{"compound": "silicon-rich hydrogenated amorphous silicon nitride (SiN:H) with 13% H (modelled as Si52N56H16)", "system": "reaction Si-N + HCl → Si-Cl + H-N of one molecule with one Si-N bond, at one 1.76 Å bond picked for a low transition state, with the attacked Si bonded to 3 N and 1 Si, and the leaving N to 3 Si at angles of 106° and 117° to the bond", "method": "r2SCAN on r2SCAN+rVV10 geometries", "remark": "not checked against measurements; the glass is a bond-switching model", "insertion energy of the intact molecule from the gas phase to a site beside the bond in the empty glass [eV]": -0.09}
{"compound": "fluorinated silicate glass (SiOF) containing 7 at.% F (Si₃₆F₈O₆₈ cell)", "system": "reaction Si-O + H2S → Si-SH + H-O of one molecule with one Si-O bond, at a typical Si–O–Si linkage of 142°, breaking bond 1.62 Å, target Si bonded to 4 O, leaving O to 2 Si", "method": "r2SCAN+rVV10", "remark": "not checked against measurements; the glass is a bond-switching model", "insertion energy of the intact molecule from the gas phase to a site beside the bond in the empty glass [eV]": -0.49}
{"compound": "a-TiSi₂O₆", "system": "reaction Ti-O + NH3 → Ti-NH2 + H-O of one molecule with one Ti-O bond, scission of one typical 1.79 Å bond, first shell of attacked Ti: 4 O, of departing O: 1 Si + 1 Ti, O-centered angle involving this bond 129°", "method": "PBE0-D3(BJ) on r2SCAN+rVV10 geometries", "remark": "not checked against measurements; a learned potential made the glass; other bonds change too; the search is unsure in glasses with a metal", "insertion energy of the intact molecule from the gas phase to a site beside the bond in the empty glass [eV]": -1.07}
{"compound": "a-SrTiO₃", "system": "reaction Ti-O + NH3 → Ti-NH2 + H-O of one molecule with one Ti-O bond, attack on Ti with 5 O ligands, at one bond of length 1.77 Å selected for a low TS, leaving O attached to 1 Ti and 3 Sr at 91°, 100° and 147° relative to the bond", "method": "rev-vdW-DF2 on r2SCAN+rVV10 geometries", "remark": "not checked against measurements; a learned potential made the glass; other bonds change too; the search is unsure in glasses with a metal", "insertion energy of the intact molecule from the gas phase to a site beside the bond in the empty glass [eV]": 0.34}
{"compound": "borophosphosilicate glass with three B and two P to 14 Si (modelled as Si28B6P4O75)", "system": "reaction Si-O + HCl → Si-Cl + H-O of one molecule with one Si-O bond, at one 1.6 Å bond picked as typical, with the attacked Si bonded to 4 O, and the leaving O to 2 Si at an angle of 138° to the bond", "method": "r2SCAN+rVV10", "remark": "not checked against measurements; the glass is a bond-switching model", "insertion energy of the intact molecule from the gas phase to a site beside the bond in the empty glass [eV]": -0.46}
{"compound": "a-Y₂O₃", "system": "reaction Y-O + NH3 → Y-NH2 + H-O of one molecule with one Y-O bond, reaction at one typical 2.21 Å bond, where the attacked Y has 6 O ligands and the departing O binds 4 Y at 94°, 106° and 132° to that bond", "method": "r2SCAN+rVV10", "remark": "not checked against measurements; a learned potential made the glass; other bonds change too; the search is unsure in glasses with a metal; includes a lasting rearrangement of the glass", "insertion energy of the intact molecule from the gas phase to a site beside the bond in the empty glass [eV]": 0.82}
{"compound": "Si₃₂C₁₆O₄₈H₃₂ supercell representing OSG (SiCOH) with one CH₂ bridge per three oxygen bridges", "system": "reaction Si-C + CH3OH → Si-OCH3 + H-C of one molecule with one Si-C bond, for one representative 1.85 Å Si–C bond, attacked Si coordinated by 2 O and 2 C, leaving C by 2 H and 2 Si, at 109°, 109° and 110° to the breaking bond", "method": "r2SCAN on r2SCAN+rVV10 geometries", "remark": "not checked against measurements; the glass is a bond-switching model", "insertion energy of the intact molecule from the gas phase to a site beside the bond in the empty glass [eV]": 0.17}
{"compound": "a-InGaZnO₄", "system": "reaction In-O + H2 → In-H + H-O of one molecule with one In-O bond, one representative site: d(In–O) = 2.26 Å, attacked In neighbors 6 O, leaving O neighbors 2 Zn + 2 In, ∠In–O–X = 90°, 99°, 132° from this bond", "method": "r2SCAN+rVV10", "remark": "not checked against measurements; a learned potential made the glass; the search is unsure in glasses with a metal", "insertion energy of the intact molecule from the gas phase to a site beside the bond in the empty glass [eV]": 0.86}